Simulation summary

Within PBEsol on HSE06 geometries, the (V_Si + C_Si) complex in diamond cubic elemental silicon (Fd-3m, #227) (charge -1, spin 1/2, about Cs symmetry, nucleus: Si with 3 Si at 2.37 to 2.49 Å, 3.66 Å from the atom with the most spin, mean of 2 alike) (remark: the isotropic part lacks core polarization) is found to have an isotropic part of the ²⁹Si hyperfine tensor of -29.2 MHz and a ²⁹Si anisotropic hyperfine parameter b (with A∥ = a + 2b) of -1.90 MHz.

B on Si's site next to interstitial Cu in alpha-quartz SiO2 (P3221) (charge +1, spin 1/2, about C1 symmetry, nucleus: Si with 4 O at 1.60 to 1.66 Å, 3.4 Å from the atom with the most spin) was studied in DD-PBE0 on HSE06 geometries (remark: the isotropic part lacks core polarization), where its isotropic part of the ²⁹Si hyperfine tensor equals -3.82 MHz and its ²⁹Si anisotropic hyperfine parameter b (with A∥ = a + 2b) equals -0.72 MHz.